Task: estimate the DFT-HSE06 result for interstitial O near the interface of amorphous HfO2 on amorphous In2O3 (3.0 Å into the amorphous HfO2 from interface 2, bonded to 3 Hf + 1 O at charge 0, bonded to 3 Hf at charge -2) (remark: one site in one model; shallow levels aren't counted).
Answer: lowest-formation-energy charge state with the Fermi level at the valence band edge of amorphous In2O3 0.00 e and thermodynamically stable charge state for EF at the a-In2O3 CBM -2 e